FeSi-type RuGe, -3% strain applied along the [001] axis; SOGGA (remark: without LO-TO splitting); highest Γ-point phonon frequency 312 1/cm